{"compound": "C24H12Cl4O8S8", "space_group": "C2/m", "method": "r2SCAN+rVV10", "2p orbital population per C atom (occupied states)": 2.5, "occupied C 2p band center relative to the valence band maximum [eV]": -6.16, "1s orbital population per H atom (occupied states)": 0.5, "occupied H 1s band center relative to the valence band maximum [eV]": -8.04, "2p orbital population per O atom (occupied states)": 4.7, "occupied O 2p band center relative to the valence band maximum [eV]": -4.88}
{"compound": "NaYbAs2O7", "space_group": "C2", "method": "r2SCAN", "4p orbital population per As atom (occupied states)": 1.2, "occupied As 4p band center relative to the valence band maximum [eV]": -4.99, "2p orbital population per O atom (occupied states)": 5.0, "occupied O 2p band center relative to the valence band maximum [eV]": -2.60}
{"compound": "PdAu3Sn4", "space_group": "P2/c", "method": "r2SCAN", "4d orbital population per Pd atom (occupied states)": 9.3, "E_F-referenced center of mass of the occupied Pd 4d partial DOS [eV]": -3.28, "5d orbital population per Au atom (occupied states)": 9.6, "E_F-referenced center of mass of the occupied Au 5d partial DOS [eV]": -5.01, "5s orbital population per Sn atom (occupied states)": 1.7, "E_F-referenced center of mass of the occupied Sn 5s partial DOS [eV]": -7.08}
{"compound": "NbTeS4", "space_group": "P-1", "method": "r2SCAN+rVV10", "4d orbital population per Nb atom (occupied states)": 4.0, "5s orbital population per Te atom (occupied states)": 1.9, "occupied Te 5s band center relative to the valence band maximum [eV]": -11.42, "5p orbital population per Te atom (occupied states)": 3.6, "occupied Te 5p band center relative to the valence band maximum [eV]": -3.43, "3p orbital population per S atom (occupied states)": 4.3}
{"compound": "Sc8FeGa3", "space_group": "P6_3mc", "method": "r2SCAN", "3d orbital population per Sc atom (occupied states)": 1.8, "E_F-referenced center of mass of the occupied Sc 3d partial DOS [eV]": -1.25, "3d orbital population per Fe atom (occupied states)": 6.9, "E_F-referenced center of mass of the occupied Fe 3d partial DOS [eV]": -1.48, "4s orbital population per Ga atom (occupied states)": 1.3, "E_F-referenced center of mass of the occupied Ga 4s partial DOS [eV]": -6.38}
{"compound": "CsB3O3F2(OH)2", "space_group": "P2_1/c", "method": "r2SCAN", "2p orbital population per O atom (occupied states)": 4.9, "occupied O 2p band center relative to the valence band maximum [eV]": -2.62, "2p orbital population per F atom (occupied states)": 5.6, "occupied F 2p band center relative to the valence band maximum [eV]": -3.02}
{"compound": "NaIn4I5", "space_group": "I4/m", "method": "r2SCAN+rVV10", "5s orbital population per In atom (occupied states)": 1.9, "occupied In 5s band center relative to the valence band maximum [eV]": -3.17, "5p orbital population per In atom (occupied states)": 1.0, "5p orbital population per I atom (occupied states)": 5.3, "occupied I 5p band center relative to the valence band maximum [eV]": -2.58}
{"compound": "TaNi9Al2", "space_group": "P4/mmm", "method": "r2SCAN", "5d orbital population per Ta atom (occupied states)": 4.1, "E_F-referenced center of mass of the occupied Ta 5d partial DOS [eV]": -3.68, "3d orbital population per Ni atom (occupied states)": 8.9, "E_F-referenced center of mass of the occupied Ni 3d partial DOS [eV]": -2.10, "3p orbital population per Al atom (occupied states)": 2.4, "E_F-referenced center of mass of the occupied Al 3p partial DOS [eV]": -4.31}
{"compound": "GaRuO4", "space_group": "P2_1/c", "method": "r2SCAN", "4s orbital population per Ga atom (occupied states)": 0.5, "occupied Ga 4s band center relative to the valence band maximum [eV]": -6.45, "4p orbital population per Ga atom (occupied states)": 0.7, "occupied Ga 4p band center relative to the valence band maximum [eV]": -4.61, "4d orbital population per Ru atom (occupied states)": 5.5, "occupied Ru 4d band center relative to the valence band maximum [eV]": -4.27}
{"compound": "C15H21BrO2", "space_group": "P2_1", "method": "r2SCAN+rVV10", "4p orbital population per Br atom (occupied states)": 5.0, "occupied Br 4p band center relative to the valence band maximum [eV]": -2.11}
{"compound": "Sr4AgSn8", "space_group": "Pmm2", "method": "r2SCAN", "4d orbital population per Ag atom (occupied states)": 9.8, "E_F-referenced center of mass of the occupied Ag 4d partial DOS [eV]": -5.24, "5s orbital population per Sn atom (occupied states)": 1.6, "E_F-referenced center of mass of the occupied Sn 5s partial DOS [eV]": -6.97, "5p orbital population per Sn atom (occupied states)": 3.1, "E_F-referenced center of mass of the occupied Sn 5p partial DOS [eV]": -2.01}
{"compound": "CaZnGa2", "space_group": "Cmcm", "method": "r2SCAN", "3d orbital population per Zn atom (occupied states)": 9.9, "E_F-referenced center of mass of the occupied Zn 3d partial DOS [eV]": -7.73, "4s orbital population per Ga atom (occupied states)": 1.4, "E_F-referenced center of mass of the occupied Ga 4s partial DOS [eV]": -6.45, "4p orbital population per Ga atom (occupied states)": 2.8, "E_F-referenced center of mass of the occupied Ga 4p partial DOS [eV]": -3.00}
{"compound": "ZrPd6Pt2", "space_group": "C2/m", "method": "r2SCAN", "4d orbital population per Zr atom (occupied states)": 2.7, "E_F-referenced center of mass of the occupied Zr 4d partial DOS [eV]": -3.19, "4d orbital population per Pd atom (occupied states)": 9.3, "E_F-referenced center of mass of the occupied Pd 4d partial DOS [eV]": -2.65, "5d orbital population per Pt atom (occupied states)": 9.0, "E_F-referenced center of mass of the occupied Pt 5d partial DOS [eV]": -2.94}
{"compound": "KZn4Sb3O12", "space_group": "R3", "method": "r2SCAN", "5p orbital population per Sb atom (occupied states)": 1.1, "occupied Sb 5p band center relative to the valence band maximum [eV]": -4.55, "2p orbital population per O atom (occupied states)": 5.2, "occupied O 2p band center relative to the valence band maximum [eV]": -2.40}
{"compound": "Co2Si3P", "space_group": "P-4m2", "method": "r2SCAN", "3d orbital population per Co atom (occupied states)": 8.1, "E_F-referenced center of mass of the occupied Co 3d partial DOS [eV]": -2.57, "3p orbital population per Si atom (occupied states)": 2.7, "E_F-referenced center of mass of the occupied Si 3p partial DOS [eV]": -4.99, "3p orbital population per P atom (occupied states)": 3.5, "E_F-referenced center of mass of the occupied P 3p partial DOS [eV]": -5.56}
{"compound": "BaGeMoO5", "space_group": "C2/c", "method": "r2SCAN+U", "4d orbital population per Mo atom (occupied states)": 3.8, "occupied Mo 4d band center relative to the valence band maximum [eV]": -4.11, "2p orbital population per O atom (occupied states)": 5.1, "occupied O 2p band center relative to the valence band maximum [eV]": -4.08}
{"compound": "Zr4Nb2Ga3C3", "space_group": "C2/c", "method": "r2SCAN", "4d orbital population per Zr atom (occupied states)": 2.9, "E_F-referenced center of mass of the occupied Zr 4d partial DOS [eV]": -2.64, "4d orbital population per Nb atom (occupied states)": 4.0, "E_F-referenced center of mass of the occupied Nb 4d partial DOS [eV]": -2.86, "4s orbital population per Ga atom (occupied states)": 1.2, "E_F-referenced center of mass of the occupied Ga 4s partial DOS [eV]": -6.08}
{"compound": "Ag2CuGaSe4", "space_group": "I-4", "method": "r2SCAN", "4d orbital population per Ag atom (occupied states)": 9.7, "E_F-referenced center of mass of the occupied Ag 4d partial DOS [eV]": -3.72, "3d orbital population per Cu atom (occupied states)": 9.6, "E_F-referenced center of mass of the occupied Cu 3d partial DOS [eV]": -2.41, "4s orbital population per Ga atom (occupied states)": 1.0, "E_F-referenced center of mass of the occupied Ga 4s partial DOS [eV]": -7.49}
{"compound": "Ti5NbIn2", "space_group": "I4/mmm", "method": "r2SCAN", "5p orbital population per In atom (occupied states)": 2.6, "E_F-referenced center of mass of the occupied In 5p partial DOS [eV]": -2.52}
{"compound": "La2Pd3Au", "space_group": "Fmmm", "method": "r2SCAN", "5d orbital population per La atom (occupied states)": 1.9, "E_F-referenced center of mass of the occupied La 5d partial DOS [eV]": -2.62, "4f orbital population per La atom (occupied states)": 0.2, "E_F-referenced center of mass of the occupied La 4f partial DOS [eV]": -2.28, "4d orbital population per Pd atom (occupied states)": 9.3, "E_F-referenced center of mass of the occupied Pd 4d partial DOS [eV]": -2.80}
{"compound": "ThNH", "space_group": "F-43m", "method": "r2SCAN", "1s orbital population per H atom (occupied states)": 1.1, "occupied H 1s band center relative to the valence band maximum [eV]": -2.65}
{"compound": "Ba3Pd9Sn2", "space_group": "Immm", "method": "r2SCAN", "5p orbital population per Ba atom (occupied states)": 6.0, "E_F-referenced center of mass of the occupied Ba 5p partial DOS [eV]": -13.70, "4d orbital population per Pd atom (occupied states)": 9.5, "E_F-referenced center of mass of the occupied Pd 4d partial DOS [eV]": -2.65, "5s orbital population per Sn atom (occupied states)": 1.5, "E_F-referenced center of mass of the occupied Sn 5s partial DOS [eV]": -7.79}
{"compound": "C5H5CdCl3N4", "space_group": "P2_1/c", "method": "r2SCAN+rVV10", "4d orbital population per Cd atom (occupied states)": 10, "occupied Cd 4d band center relative to the valence band maximum [eV]": -6.33, "2p orbital population per C atom (occupied states)": 2.5, "occupied C 2p band center relative to the valence band maximum [eV]": -5.12, "2p orbital population per N atom (occupied states)": 3.3, "occupied N 2p band center relative to the valence band maximum [eV]": -4.87}
{"compound": "Zn2In2Sn", "space_group": "P2/m", "method": "r2SCAN", "3d orbital population per Zn atom (occupied states)": 10, "E_F-referenced center of mass of the occupied Zn 3d partial DOS [eV]": -7.79, "5s orbital population per In atom (occupied states)": 1.5, "E_F-referenced center of mass of the occupied In 5s partial DOS [eV]": -4.67, "5p orbital population per In atom (occupied states)": 2.1, "E_F-referenced center of mass of the occupied In 5p partial DOS [eV]": -3.64}